Calculated properties

| Formula | Symmetry | Case | Method | Remark | Result | observed |
|---|---|---|---|---|---|---|
| CaINZn | Pmma | - | r2SCAN | - | V/N 25.5 Å^3/atom | - |
| H₆IrPbRb | P3m1 | - | G0W0 with spin-orbit coupling | - | theoretical electronic band gap 3.17 eV | - |
| Na2TmTl5 | P4/mmm | - | r2SCAN | - | formation enthalpy -0.17 eV atom⁻¹ | - |
| Na2LiAs | P63/mmc | - | r2SCAN | - | ρ_calc 2.47 g/cc; E_hull (compound itself excluded from the hull) -4 meV per atom; crystal binding energy relative to isolated atoms 2.30 eV atom⁻¹ | - |
| Ga₂Se₃ | C2/m | - | r2SCAN+D4 | - | theoretical smallest valence-to-conduction band separation at the same k-point 0.47 eV | Ga2Se3 (α, sphalerite, F-43m): smallest direct gap = 2.1 eV |
| LuCoB2 | Pnma | - | r2SCAN | - | ρ_calc 9.86 g/cc; crystal binding energy relative to isolated atoms 5.93 eV atom⁻¹; Fermi-level density of states 0.24 per eV per atom | - |
| LiBrO₃·H₂O | P1 | wavelength: 532 | crystal optics for second-harmonic generation (r2SCAN's bands, shifted to HSE06's gap) | - | birefringence Δn at 532 nm 0.113; shortest wavelength generated by phase-matched frequency doubling 245 nm | - |
| GeMgO₃ ilmenite | - | - | r2SCAN | - | ρ_calc 4.96 g/cc; E_hull (compound itself excluded from the hull) 9 meV per atom; crystal binding energy relative to isolated atoms 5.16 eV atom⁻¹ | density = 4.97 g/cm³ (ilmenite) |
| BrOSb | Pcca | - | r2SCAN | - | ρ_calc 5.12 g/cc; E_hull (compound itself excluded from the hull) 36 meV per atom; crystal binding energy relative to isolated atoms 3.32 eV atom⁻¹ | - |
| GeLi₂S₃ | Imm2 | - | HSE06 | - | theoretical smallest valence-to-conduction band separation at the same k-point 2.39 eV | - |
| ZnAs2N4 | Fd-3m | temperature: 300, bands: hse06, carriers: electrons, doping: 19 | AMSET (r2SCAN's bands fitted to HSE06's, with spin-orbit coupling) | - | relative contribution of polar optical phonons to electron scattering in the pure crystal at 300 K 88 %; Fröhlich scattering rate for electrons in the pristine material at 300 K 6.6 per ps; n-type electrical conductivity from AMSET at a carrier density of 10¹⁹ cm⁻³ and T = 300 K 634 S/cm; thermoelectric power from AMSET for 10¹⁹ electrons/cm³ at 300 K -102 μV/K | - |
| F₆HfPb | Cmme | - | r2SCAN | without LO-TO splitting | highest optical phonon frequency at Γ 568 cm⁻¹ | - |
| Cs₂O₃Zr | Cmcm | - | r2SCAN+rVV10 | - | ρ_calc 5.27 g/cc; E_hull (compound itself excluded from the hull) -82 meV per atom; crystal binding energy relative to isolated atoms 5.41 eV atom⁻¹ | density = 5.2 g/cm³ (orthorhombic, theoretical (X-ray) density) |
| gamma-CMo | - | - | anisotropic Eliashberg theory in PBEsol | - | superconducting critical temperature Tc (anisotropic Migdal–Eliashberg) 0.0 K | CMo (phase not stated): superconducting temperature = 14.3 K (highest reported) |
| HoLaO₂Te | I4mm | temperature: 300 | Boltzmann equation in r2SCAN | - | κl,avg (300 K, phonon BTE, r2SCAN) 5.17 W/m-K; κ_lat along the lowest-conductivity axis (T = 300 K, r²SCAN) 1.99 W/m-K; κL,max/κL,min (r2SCAN, 300 K) 3.4; average frequency-normalised phonon broadening at 300 K at the r2SCAN level 1.8 %; off-diagonal share of the lattice thermal conductivity at 300 K from r2SCAN Boltzmann transport 3 % | - |
| CdLiO₄V | I-4 | - | r2SCAN | - | V/N 13.6 Å^3/atom | - |